Computed values

crystal  space group  theory  net magnetic moment [μB per atom]
lanthanum osmium iodide (La<sub>2</sub>Os<sub>2</sub>I)  P6<sub>3</sub>/mmc, No. 194  r²SCAN+rVV10  0.17